First-principles data

According to r2SCAN+U, Cs2MnAuCl6 (space group I4/mmm) has a maximum local magnetic moment of 3.96 μ_B, a μ_0M_s of 0.16 T and a FM stabilisation energy against the most favourable competing order of 8 meV per magnetic atom.
At the r2SCAN+rVV10 level, K4Os2TaNbO12 (space group I41/amd, no. 141) shows a maximum local magnetic moment of 1.11 μ_B, a μ_0M_s of 0.00 T and a FM stabilisation energy against the most favourable competing order of -202 meV per magnetic atom.